DFT results

compound	symmetry	system	theory	average volume per atom [A^3/atom]
tetragonal LaMg2Si2	No. 139	-	SCAN+rVV10	21.3
rhombohedral Zn5S2Se2Te	No. 160	+3% biaxial strain parallel to (10-10)	GGA-PBEsol	22.9
tetragonal AgCd2InSe4	No. 121	-	HSE06 hybrid DFT	28.6
monoclinic TaNb5	No. 12	-	PET-MAD-S 1.6 (machine-learned potential)	18.2